Computed values

Cd$_2$GeTe$_4$ (I-4) was studied in r2SCAN+rVV10 shifted to the HSE06 gap, where its calculated absorption edge offset above E$_g$ equals 0.09 eV, its direct optical absorption onset E$_{onset}$ at 10 μm⁻¹ equals 2.03 eV, its direct optical absorption coefficient α at λ = 589 nm equals 16 per μm and its ideal solar conversion efficiency of a 0.5 micron thick PV cell without phonon-assisted absorption equals 30.0 %.

TlPuV$_2$O$_8$ (C2/m) was studied in r2SCAN shifted to the HSE06 gap, where its calculated absorption edge offset above E$_g$ equals 0.20 eV, its direct optical absorption onset E$_{onset}$ at 10 μm⁻¹ equals 3.85 eV, its direct optical absorption coefficient α at λ = 589 nm equals 0.00 per μm and its ideal solar conversion efficiency of a 0.5 micron thick PV cell without phonon-assisted absorption equals 6.9 %.

Within r2SCAN+rVV10 shifted to the HSE06 gap, U$_2$H$_2$I$_3$Br (P3m1) is found to have a calculated absorption edge offset above E$_g$ of 0.06 eV, a direct optical absorption onset E$_{onset}$ at 10 μm⁻¹ of 3.09 eV, a direct optical absorption coefficient α at λ = 589 nm of 2.2 per μm and an ideal solar conversion efficiency of a 0.5 micron thick PV cell without phonon-assisted absorption of 21.8 %.

Within r2SCAN+rVV10 shifted to the HSE06 gap, Ba$_2$Sr$_3$CaTe$_6$ (C2/m) is found to have a calculated absorption edge offset above E$_g$ of 0.63 eV, a direct optical absorption onset E$_{onset}$ at 10 μm⁻¹ of 3.10 eV, a direct optical absorption coefficient α at λ = 589 nm of 0.00 per μm and an ideal solar conversion efficiency of a 0.5 micron thick PV cell without phonon-assisted absorption of 5.3 %.

Ba4P2O (I4mm) was studied in r2SCAN+rVV10 shifted to the HSE06 gap, where its calculated absorption edge offset above E$_g$ equals 0.03 eV, its direct optical absorption onset E$_{onset}$ at 10 μm⁻¹ equals 2.41 eV, its direct optical absorption coefficient α at λ = 589 nm equals 7.1 per μm and its ideal solar conversion efficiency of a 0.5 micron thick PV cell without phonon-assisted absorption equals 31.3 %.

Mg3Sb2 (C2/m) was studied in r2SCAN+rVV10 shifted to the HSE06 gap, where its calculated absorption edge offset above E$_g$ equals 0.79 eV, its direct optical absorption onset E$_{onset}$ at 10 μm⁻¹ equals 2.06 eV, its direct optical absorption coefficient α at λ = 589 nm equals 12 per μm and its ideal solar conversion efficiency of a 0.5 micron thick PV cell without phonon-assisted absorption equals 12.2 %.

Within r2SCAN+rVV10 shifted to the HSE06 gap, PuICl2 (Cmcm) is found to have a calculated absorption edge offset above E$_g$ of 0.00 eV, a direct optical absorption onset E$_{onset}$ at 10 μm⁻¹ of 2.77 eV, a direct optical absorption coefficient α at λ = 589 nm of 0.00 per μm and an ideal solar conversion efficiency of a 0.5 micron thick PV cell without phonon-assisted absorption of 13.7 %.

EuCd$_2$I$_6$ (R-3m) was studied in r2SCAN+rVV10 shifted to the HSE06 gap, where its calculated absorption edge offset above E$_g$ equals 0.22 eV, its direct optical absorption onset E$_{onset}$ at 10 μm⁻¹ equals 5.21 eV, its direct optical absorption coefficient α at λ = 589 nm equals 0.00 per μm and its ideal solar conversion efficiency of a 0.5 micron thick PV cell without phonon-assisted absorption equals 13.5 %.

Within r2SCAN+rVV10 shifted to the HSE06 gap, Ca3BiP (C2/c) is found to have a calculated absorption edge offset above E$_g$ of 0.09 eV, a direct optical absorption onset E$_{onset}$ at 10 μm⁻¹ of 2.02 eV, a direct optical absorption coefficient α at λ = 589 nm of 11 per μm and an ideal solar conversion efficiency of a 0.5 micron thick PV cell without phonon-assisted absorption of 30.0 %.

Tl₂TiI₂Cl₄ (#139) was studied in r2SCAN+rVV10 shifted to the HSE06 gap, where its calculated absorption edge offset above E$_g$ equals 0.40 eV, its direct optical absorption onset E$_{onset}$ at 10 μm⁻¹ equals 2.54 eV, its direct optical absorption coefficient α at λ = 589 nm equals 0.062 per μm and its ideal solar conversion efficiency of a 0.5 micron thick PV cell without phonon-assisted absorption equals 14.2 %.

YAlSe$_3$ (Pm) was studied in r2SCAN+rVV10 shifted to the HSE06 gap, where its calculated absorption edge offset above E$_g$ equals 0.04 eV, its direct optical absorption onset E$_{onset}$ at 10 μm⁻¹ equals 3.11 eV, its direct optical absorption coefficient α at λ = 589 nm equals 0.00 per μm and its ideal solar conversion efficiency of a 0.5 micron thick PV cell without phonon-assisted absorption equals 12.2 %.

Within r2SCAN+rVV10 shifted to the HSE06 gap, C$_{36}$H$_{42}$O$_2$ (P-1) is found to have a calculated absorption edge offset above E$_g$ of 0.04 eV, a direct optical absorption onset E$_{onset}$ at 10 μm⁻¹ of 2.67 eV, a direct optical absorption coefficient α at λ = 589 nm of 0.00 per μm and an ideal solar conversion efficiency of a 0.5 micron thick PV cell without phonon-assisted absorption of 5.9 %.

Within r2SCAN+rVV10 shifted to the HSE06 gap, La$_4$MnSe$_7$ (Cm) is found to have a calculated absorption edge offset above E$_g$ of 0.74 eV, a direct optical absorption onset E$_{onset}$ at 10 μm⁻¹ of 3.16 eV, a direct optical absorption coefficient α at λ = 589 nm of 0.79 per μm and an ideal solar conversion efficiency of a 0.5 micron thick PV cell without phonon-assisted absorption of 13.3 %.

C$_{13}$H$_{13}$BrCuN$_2$O$_2$ (P-1) was studied in r2SCAN+rVV10 shifted to the HSE06 gap, where its calculated absorption edge offset above E$_g$ equals 0.24 eV, its direct optical absorption onset E$_{onset}$ at 10 μm⁻¹ equals 2.79 eV, its direct optical absorption coefficient α at λ = 589 nm equals 0.00 per μm and its ideal solar conversion efficiency of a 0.5 micron thick PV cell without phonon-assisted absorption equals 10.6 %.

Mn7F16 (R-3) was studied in r2SCAN+U shifted to the HSE06 gap, where its calculated absorption edge offset above E$_g$ equals 0.00 eV, its direct optical absorption onset E$_{onset}$ at 10 μm⁻¹ equals 1.95 eV and its ideal solar conversion efficiency of a 0.5 micron thick PV cell without phonon-assisted absorption equals 24.1 %.

Within r2SCAN+U shifted to the HSE06 gap, CeAc$_3$O$_6$ (R-3) is found to have a calculated absorption edge offset above E$_g$ of 1.48 eV, a direct optical absorption onset E$_{onset}$ at 10 μm⁻¹ of 6.39 eV, a direct optical absorption coefficient α at λ = 589 nm of 0.042 per μm and an ideal solar conversion efficiency of a 0.5 micron thick PV cell without phonon-assisted absorption of 2.5 %.

K$_5$PaSe$_5$ (C2/m) was studied in r2SCAN+rVV10 shifted to the HSE06 gap, where its calculated absorption edge offset above E$_g$ equals 0.03 eV, its direct optical absorption onset E$_{onset}$ at 10 μm⁻¹ equals 2.73 eV, its direct optical absorption coefficient α at λ = 589 nm equals 0.00 per μm and its ideal solar conversion efficiency of a 0.5 micron thick PV cell without phonon-assisted absorption equals 9.0 %.

Within r2SCAN+U+rVV10 shifted to the HSE06 gap, Cu$_2$FeBr$_4$ (I-42m) is found to have a calculated absorption edge offset above E$_g$ of 0.41 eV, a direct optical absorption onset E$_{onset}$ at 10 μm⁻¹ of 3.18 eV, a direct optical absorption coefficient α at λ = 589 nm of 0.00 per μm and an ideal solar conversion efficiency of a 0.5 micron thick PV cell without phonon-assisted absorption of 4.9 %.

AgSe$_2$Cl (P2$_1$/c) was studied in r2SCAN+rVV10 shifted to the HSE06 gap, where its calculated absorption edge offset above E$_g$ equals 0.17 eV, its direct optical absorption onset E$_{onset}$ at 10 μm⁻¹ equals 2.75 eV, its direct optical absorption coefficient α at λ = 589 nm equals 0.00 per μm and its ideal solar conversion efficiency of a 0.5 micron thick PV cell without phonon-assisted absorption equals 13.0 %.

K$_2$Tl$_3$NpO$_6$ (C2/m) was studied in r2SCAN shifted to the HSE06 gap, where its calculated absorption edge offset above E$_g$ equals 0.97 eV, its direct optical absorption onset E$_{onset}$ at 10 μm⁻¹ equals 3.69 eV, its direct optical absorption coefficient α at λ = 589 nm equals 0.00 per μm and its ideal solar conversion efficiency of a 0.5 micron thick PV cell without phonon-assisted absorption equals 4.1 %.

Within r2SCAN+rVV10 shifted to the HSE06 gap, Rb$_4$Tb$_3$NpS$_8$ (R-3m) (remark: 4f levels left out) is found to have a calculated absorption edge offset above E$_g$ of 0.05 eV, a direct optical absorption onset E$_{onset}$ at 10 μm⁻¹ of 4.27 eV, a direct optical absorption coefficient α at λ = 589 nm of 3.4 per μm and an ideal solar conversion efficiency of a 0.5 micron thick PV cell without phonon-assisted absorption of 24.2 %.

open-framework elemental silicon (Si24) (Cmcm) was studied in r2SCAN shifted to the HSE06 gap, where its calculated absorption edge offset above E$_g$ equals 0.71 eV, its direct optical absorption onset E$_{onset}$ at 10 μm⁻¹ equals 2.80 eV, its direct optical absorption coefficient α at λ = 589 nm equals 0.72 per μm and its ideal solar conversion efficiency of a 0.5 micron thick PV cell without phonon-assisted absorption equals 13.5 %.

Within r2SCAN shifted to the HSE06 gap, K2AmP4O12 (I-4) is found to have a calculated absorption edge offset above E$_g$ of 1.50 eV, a direct optical absorption onset E$_{onset}$ at 10 μm⁻¹ of 3.72 eV, a direct optical absorption coefficient α at λ = 589 nm of 0.044 per μm and an ideal solar conversion efficiency of a 0.5 micron thick PV cell without phonon-assisted absorption of 4.6 %.

Within r2SCAN shifted to the HSE06 gap, Cu$_2$MgSiSe$_3$S (Cm) is found to have a calculated absorption edge offset above E$_g$ of 0.08 eV, a direct optical absorption onset E$_{onset}$ at 10 μm⁻¹ of 3.18 eV, a direct optical absorption coefficient α at λ = 589 nm of 0.00 per μm and an ideal solar conversion efficiency of a 0.5 micron thick PV cell without phonon-assisted absorption of 15.4 %.